{"formula": "C5FeSe5", "sg": "C2/c", "xc": "HSE", "remark": "doubtful: it includes the strain energy of another functional's geometry", "formation energy from the elements [eV/atom]": 1.13}
{"formula": "Co6RhNi", "sg": "Pmm2", "xc": "DFT-LDA", "remark": "doubtful: it includes the strain energy of another functional's geometry", "formation energy from the elements [eV/atom]": 0.06}
{"formula": "WAs2", "sg": "Cmc2_1", "xc": "LAK", "remark": "doubtful: it includes the strain energy of another functional's geometry", "formation energy from the elements [eV/atom]": 0.11}
{"formula": "ZrW4Se10", "sg": "P-3m1", "xc": "r2SCAN-L", "remark": "doubtful: it includes the strain energy of another functional's geometry", "formation energy from the elements [eV/atom]": -0.49}
{"formula": "CaCuAl4Ge2", "sg": "R-3m", "xc": "r²SCAN", "formation energy from the elements [eV/atom]": -0.37}
{"formula": "MoP2", "sg": "C2/m", "xc": "RPA@r2SCAN", "formation energy from the elements [eV/atom]": -0.51}
{"formula": "Ru9O10", "sg": "P-1", "xc": "HSE", "remark": "doubtful: it includes the strain energy of another functional's geometry", "formation energy from the elements [eV/atom]": -0.27}
{"formula": "VPt2Se3Te3", "sg": "P3m1", "xc": "rev-vdW-DF2", "formation energy from the elements [eV/atom]": -0.38}
{"formula": "Mn2CoPt2Ni3", "sg": "Amm2", "xc": "PET-OMat-S (machine-learned potential)", "formation energy from the elements [eV/atom]": -0.19}
{"formula": "Ge3Si2C", "sg": "P3m1", "xc": "HSE", "remark": "doubtful: it includes the strain energy of another functional's geometry", "formation energy from the elements [eV/atom]": 0.42}
{"formula": "Sn3Ge3Se5Te", "sg": "P3m1", "xc": "GGA-PBEsol", "formation energy from the elements [eV/atom]": -0.31}
{"formula": "Rh3Al4", "sg": "R-3m", "xc": "RPA@r2SCAN", "formation energy from the elements [eV/atom]": -0.91}